Task: estimate the rev-vdW-DF2//r2SCAN+rVV10 result for the reaction O-H* + MoCl5 → O-MoCl4* + HCl at a full inhibitor layer of (dimethylamino)trimethylsilane (bound by SiMe3(NMe2) + H* → SiC3H9* + C2H7N; 2.0 per nm²) on β-phase Si$_{3}$N$_{4}$(0001) covered by 6.0 OH and 6.0 NH per nm² (1.50 nm² surface unit cell) (remark: not checked against measurements; the slab has a lower form).
Answer: reaction energy from the separated reactants to the separated products 0.92 eV